{"compound": "Pt5TaMg4", "space_group": "No. 123", "method": "DFT (r2SCAN)", "field gradient Vzz (Ta) [×10²¹ V/m²]": 3.71, "quadrupole coupling size (Ta) [MHz]": 284, "highest NQR line (Ta) [MHz]": 60.9}
{"compound": "PbCa3H2", "space_group": "No. 63", "method": "r²SCAN + SOC", "remark": "The undoped crystal's own electrons and holes change the coefficient by 10 μV/K or more up to 10¹⁸ per cm³ at 300 K, up to 10¹⁹ at 600 K and up to 10¹⁹ at 900 K, and the second set's often at heavier doping and lower temperature too. Those values hang on the gap, and on giving electrons and holes the same relaxation time. r2SCAN usually makes a gap too narrow. HSE06 gives these bands a gap of 0.26 eV", "undoped Seebeck coefficient (c, 300 K) [μV/K]": -282, "undoped Seebeck coefficient (c, 600 K) [μV/K]": -211, "undoped Seebeck coefficient (c, 900 K) [μV/K]": -184}